Formula; Space group; System; Functional; Remark; Result
Mg4YPt2; P42/mnm, tetragonal; neutral V_Pt center, relative to the pure elements, supercell of 28 atoms; DFT (PBEsol); -; defect formation energy 2.52 eV
Ti6NO2; P-31m; -; r2SCAN meta-GGA; -; E_form -1.80 eV/atom
FeTa2S6; C2/m; sheet, 2 layers; r²SCAN+rVV10; -; "average nearest-neighbor distance 2.351 angstrom; separation of the outermost nuclei along the surface normal 9.597 angstrom; mean spacing of neighbouring layers 6.000 angstrom"
RbGdTe4 (100) surface; P4/nbm, tetragonal; t_film = 13.5 Å; DFT (PBEsol); -; E_surf 0.41 J/m²
CdCo2F6; P-31m, trigonal; -; DFT (PBEsol); doubtful: the gap is so narrow that the bands may be inverted; conduction-band effective mass 5.01 m0
Ga3Al2P4Sb (010) surface; Cm, monoclinic; t_film = 5.9 Å; r2SCAN meta-GGA; -; calculated E_g^dir 0.829 eV
A15 Ta3Au; -; -; r²SCAN+rVV10; -; electronic density of states near the Fermi level (within about 0.4 eV) 1.065 states/eV per atom
delafossite ScCuO2; R-3m, rhombohedral; Te_Cu center, substitution level 1/7; r2SCAN meta-GGA; -; energy of substitution 1.06 eV
Nb6RhAu; Pm-3, cubic; Pd_Au center, substitution level 1/4; HSE06 hybrid DFT; doubtful: it includes the strain energy of another functional's geometry; energy of substitution -0.40 eV
cadmium metastannate (CdSnO3); Pnma, orthorhombic; (100) facet, t_film = 8.4 Å; DFT-LDA; -; electron affinity (EA) 5.89 eV
BaMn2As2O; P4/mmm, tetragonal; neutral H_i center, relative to the pure elements, supercell of 24 atoms; r2SCAN meta-GGA; doubtful: it includes the strain energy of another functional's geometry; defect formation energy 1.13 eV
In2Al (001) surface; C2/c, monoclinic; t_film = 11.1 Å; HSE06 hybrid DFT; doubtful; electronic density of states near the Fermi level (within about 0.2 eV) 0.419 states/eV per atom